According to r2SCAN+rVV10, (cyclopentadienyl)tris(dimethylamido)hafnium adsorbed on a full inhibitor layer of (dimethylamino)dimethyl(octyl)silane (bound by SiMe2(nOct)(NMe2) → SiC11H26N* + CH3*; 1.3 per nm²) on clean (110) surface of tungsten (1.48 nm² cell) has a minimum distance between hydrogen atoms of the molecule and hydrogen atoms of the inhibitors of 2.17 angstrom, an elevation of the precursor's Hf above the highest non-hydrogen atom of the undisturbed layer of 0.4 angstrom and a net molecular charge in the adsorbed state (Bader partitioning) of 0.01 e.

According to r2SCAN+rVV10, tetrakis(dimethylamido)hafnium adsorbed on a full inhibitor layer of butyltrihydroxysilane (bound by Si(nBu)(OH)3 → SiC4H11O3* + ½ H2; 5.1 per nm²), less one molecule per cell, on clean (0001) surface of ruthenium (1.57 nm² cell) (remark: the reference layer relaxed to a lower form) has a minimum distance between hydrogen atoms of the molecule and hydrogen atoms of the inhibitors of 2.27 angstrom, an elevation of the precursor's Hf above the highest non-hydrogen atom of the undisturbed layer of 2.7 angstrom and a net molecular charge in the adsorbed state (Bader partitioning) of 0.02 e.

According to r2SCAN+rVV10, bis(ethylcyclopentadienyl)ruthenium adsorbed on a full inhibitor layer of octylphosphonic acid (bound by OctPO3H2 + NH2* → PC8H18O3* + NH3; 4.3 per nm²), less one molecule per cell, on NH2/NH-terminated amorphous Si3N4 (4.3 NH2/nm², 4.3 NH/nm²) (1.16 nm² cell) (remark: one patch of a glass that a learned potential made; the reference layer relaxed to a lower form; the slab has a lower form) has a minimum distance between hydrogen atoms of the molecule and hydrogen atoms of the inhibitors of 2.28 angstrom, an elevation of the precursor's Ru above the highest non-hydrogen atom of the undisturbed layer of 2.0 angstrom and a net molecular charge in the adsorbed state (Bader partitioning) of 0.01 e.

At the r2SCAN+rVV10 level, bis(2,4-dimethylpentadienyl)ruthenium adsorbed on a full inhibitor layer of butanethiol (bound by BuSH → C4H9S* + ½ H2; 6.1 per nm²) on clean (111) surface of copper (1.48 nm² cell) shows a minimum distance between hydrogen atoms of the molecule and hydrogen atoms of the inhibitors of 2.12 angstrom, an elevation of the precursor's Ru above the highest non-hydrogen atom of the undisturbed layer of 4.2 angstrom and a net molecular charge in the adsorbed state (Bader partitioning) of 0.01 e.